Simulation summary

| Formula | Symmetry | System | Functional | Remark | Near-Fermi-level density of states (DOS, window half-width ≈ 0.4 eV) [states/eV per atom] |
|---|---|---|---|---|---|
| Rb2PdAgF6 | I4/mmm | neutral Rb vacancy, 30-atom cell | HSE06 | doubtful: the run may have ended in a false, metastable or unconverged electronic or spin state | 0.248 |
| Zr2CoNi | P21/m | - | r²SCAN | - | 0.773 |